We ran r²SCAN with HSE06 band edges on Ti in an interstitial position in ZrO2 (#29) (remark: a lower state may be missing; less sure for a partly filled d or f shell; a charge may not be stable; the host's gap may be too narrow) and found that its double donor level (+2/+1) above E_v is 3.95 eV, its double donor level (+2/+1) below E_c is 1.55 eV, its donor level (+1/0) above E_v is 4.12 eV and its donor level (+1/0) below E_c is 1.38 eV.
We ran r²SCAN+rVV10 on (Ca, Ti)-codoped GaN in the rocksalt structure (25% and 25% of cation sites, respectively) (relaxed lattice parameters and positions (zero stress), one Ga24Ca12Ti12N48 SQS, no configurational averaging) and found that its N effective coordination number is 4.1 and its average bond length l_av of N is 2.071 angstrom.
We ran r²SCAN+rVV10 on the reaction O-[C3H9Si]* + HfCl4 → O-HfCl3* + [C3H9Si]Cl at a full inhibitor layer of (dimethylamino)trimethylsilane (bound by SiMe3(NMe2) + H* → SiC3H9* + C2H7N; 2.7 per nm²) on amorphous MoO3 with 4.1 OH per nm² (a model of molybdenum's native oxide) (1.46 nm² cell) (remark: not checked against measurements; an unconfirmed saddle; one patch of a glass that a learned potential made) and found that its apparent activation energy relative to the separated reactants is 0.50 eV and its E_a from the adsorbed state is 1.50 eV.
When the 180° domain boundary on (10-10) in wurtzite Al0.667Yb0.333N (inversion boundary IDB* with zigzag structure, one sample of random alloy disorder on 216 sites) is calculated with HSE06 on r²SCAN+rVV10 geometries (remark: not checked against measurements), the domain wall energy per unit area is 145 mJ/m² and the mean E_b for domain wall motion by one step, wall kept flat is 371 mJ/m².
When the gas-phase dissociative electron attachment e⁻ + ZnCl2(NH3) → ZnCl(NH3)⁻ (as loosely held pieces) + Cl is calculated with PBE0-D3(BJ)//ωB97X-D3(BJ) (remark: not checked against measurements), the thermodynamic threshold energy at 0 K is 2.85 eV.
We ran r²SCAN-D4//ωB97X-D3(BJ) on the dissociative attachment of a free electron to SiCl3(OH) (gas phase, products SiCl2(OH)⁻ and Cl) (remark: not checked against measurements) and found that its thermodynamic threshold energy at 0 K is 2.34 eV.
When a two-atom system of uncharged Sc and Te in free space (lowest-energy electronic solution found, vs. two non-interacting atoms) is calculated with scalar-relativistic MP2 (remark: not checked against measurements), the interaction energy at a separation of 0.6 Å is 1051.4 eV, the interaction energy at a separation of 0.7 Å is 619.9 eV, the interaction energy at a separation of 0.8 Å is 391.5 eV, the interaction energy at a separation of 0.9 Å is 259.3 eV, the interaction energy at a separation of 1 Å is 176.1 eV and the interaction energy at a separation of 1.1 Å is 120.0 eV.
We ran RPBE on rescaled r²SCAN geometries on a free-standing 1.23 nm thick (111) film of CoSi2 (#225) (12-atomic-layer slab, both surfaces Si-terminated, unrelaxed spacing of 0.77 Å to the subsurface Co layer, ordered F adlayer (8.2 atoms/nm²) on the top surface, T = 300 K, transport along [10-1]) (remark: not checked against measurements) and found that its ballistic conductance normalised to width is 10.9 G₀/nm, its ballistic conductance normalised to cross-sectional area is 0.679 ×10¹⁵ S/m², its ballistic conductance per unit area relative to bulk is 0.868, its σ/σ_bulk in the constant relaxation time approximation with τ = τ_bulk is 0.690 and its ballistic conductance relative to the clean film along the same crystal direction is 0.813.